HfAuAl [P-62m] by SCAN (remark: doubtful: it includes the strain energy of another functional's geometry) => energy relative to the F-43m structure -35.76 meV/atom
Cu1 In1 Sn1 [#166] by WC (remark: doubtful: it includes the strain energy of another functional's geometry) => energy relative to the F-43m structure 0.23 meV/atom
MgCuP [P4/nmm] by RPA@r2SCAN => energy relative to the F-43m structure -47.75 meV/atom
Al1 Au1 Ti1 [#71] by EAM (force field) => energy relative to the F-43m structure -340.8 meV/atom
Ge1 Pt1 Zr1 [#186] by SCAN (remark: doubtful: it includes the strain energy of another functional's geometry) => energy relative to the F-43m structure 88.07 meV/atom